Crystal, Symmetry, Case, Functional, Remark, ¹⁴N Fermi contact hyperfine constant [MHz], Nitrogen-14 anisotropic hyperfine parameter (A∥ − a)/2 [MHz]
beta-Si3N4, No. 176, "defect pair of a nitrogen vacancy defect and silicon-site phosphorus (VN–PSi), charge -3, spin 1/2, on the N site with 3 Si at a mean 1.74 Å, about Cs symmetry, nucleus: N with 2 Si at 1.62 to 1.63 Å, 2.75 Å from the atom with the most spin", r2SCAN on HSE06 geometries, its atoms moved far from the named sites; in a test radical the isotropic part was over 25% off the all-electron value, 49.0, 5.61